DFT results

r2SCAN meta-GGA predicts that Zn at the Al position in GaAl2BP4 (Amm2) (1 in 8) has a unit-cell edge length a of 3.672 Å, a unit-cell parameter b of 7.382 Å, a cell parameter along the c axis of 10.67 Å, an average of the 4 shortest interatomic distances from the doping site of 2.339 Å and a relative change in volume per atom of -0.546 %.
N12 predicts that Tl2PbZrS4 (C2/c) has a calculated largest spacing between adjacent energy levels near the Fermi level of 1.082 eV and a calculated highest occupied to lowest unoccupied eigenvalue gap of 1.082 eV.
DFT (PBEsol) predicts that ScHf3N4 (Pm-3m) has an electronic density of states near the Fermi level (within about 0.4 eV) of 0.276 states/eV per atom.
PET-MAD-S 1.6 (machine-learned potential) predicts that gamma-Sn3N4 has a Vickers hardness (empirical model) of 15.51 GPa, a longitudinal sound speed in the polycrystalline material of 6.604 km/s, a S-wave velocity of the polycrystalline material of 3.721 km/s and a ΘD (elastic) of 521.8 K. Experimentally, it has a Vickers hardness of 11 GPa (γ, spinel).